bare a-Al2O3, surface O atom (bonded to 3 Al; 1.3 Å below the adsorbate-free surface's top heavy atom) beside intact adsorbed RuCp2, coverage 0.90 per nm² by r2SCAN+rVV10 (remark: one small patch, and a learned potential made the glass; a bond of the surface opens) => O-Al bond length (min) 1.71 Å, longest O–Al bond length 2.11 Å